Computed values

## Nb4N3 (I4/mmm, #139), Ge in solid solution, rich limits from the elemental reference phases or the onset of spontaneous vacancy formation, neglecting secondary compound phases
RPBE on r²SCAN geometries results
remark: the same calculation in r2SCAN missed its lab check
equilibrium activation energy Q for diffusion via Nb vacancies in the Nb-rich limit, measured from its lowest-energy site: 4.31 eV
equilibrium activation energy Q for diffusion via Nb vacancies in the N-rich limit, measured from its lowest-energy site: 2.94 eV